First-principles data

crystal  symmetry  functional  mean atomic volume [Å^3/atom]
Co5Ta4  I4/mmm, #139  PET-OMat-S (machine-learned potential)  13.7